First-principles data

## α-cristobalite SiO2(101) with 4.9 single silanols per nm², Si atom (in a molecule with no bond to the surface; bonded to O and 3 C) of intact adsorbed SiMe3(OEt), coverage 0.61 per nm²
r2SCAN+rVV10 results
Si–O bond length: 1.68 angstrom
Si–C bond length: 1.86 angstrom
height above the topmost non-hydrogen atom of the adsorbate-free surface: 2.3 angstrom